Calculated properties

Crystal	Functional	Remark	Result
film of ZnSiAs2(100) (I-42d) on Si(100) (Fd-3m), coincidence cell 2	r2SCAN+rVV10 with dielectric-dependent hybrid r2SCAN band edges	this method missed its lab check	hole barrier from ZnSiAs2 into Si 0.14 eV; electron barrier from Si into ZnSiAs2 0.80 eV
PrMg(111) (Pm-3m) grown on InSe(0001) (P63/mmc)	r2SCAN+rVV10	-	shortest interatomic distance across the interface 2.51 Å; interface dipole potential step ΔV -1.65 eV
ZrO2–crystalline Ti3Nb interface, with 7 O/nm² at the interface	r2SCAN with HSE06 band edges	a learned potential made the glass; doubtful	p-SBH 4.106 eV
film of GaP(110) (F-43m) on Sr3P2O8(0001) (R-3m)	r2SCAN+rVV10 with HSE06 band edges	-	hole barrier from GaP into Sr3P2O8 0.20 eV; electron barrier from Sr3P2O8 into GaP -5.12 eV
film of AlInAs2(100) (P-4m2) [zincblende (110)] on InS(010) (Pnnm)	r2SCAN+rVV10 with HSE06 band edges	-	hole barrier from AlInAs2 into InS 0.47 eV; electron barrier from InS into AlInAs2 -0.02 eV
Al0.5625In0.4375P/Ge on GaAs(110)	HSE06 + SOC	-	hole barrier from Al0.5625In0.4375P into Ge -1.385 eV; calculated energy gap of Al0.5625In0.4375P 2.196 eV; calculated energy gap of Ge 0.711 eV
V2B3 on diamond(111)	r2SCAN	-	areal energy density of the interface 3.90 J m⁻²
TiC on diamond(001)	r2SCAN	-	areal energy density of the interface 4.03 J m⁻²